Calculated properties

compound, case, method, remark, magnetic moment of the Ni solute [μB]
Ni solute at the Σ9 (114)[1-10] STGB in fcc Rh, "on Rh sites, solute coverage 0.82 atoms/nm²", r2SCAN, the functionals differ on the solute's moment, 0.66